1. Rb$_{2}$TeO$_{3}$ [P2$_{1}$/c, #14]: r2SCAN+rVV10 calculated band gap 4.21 eV
2. BaZnAl$_{4}$Si$_{2}$ [P4/mmm, #123]: r2SCAN volume 20.9 Å³ per atom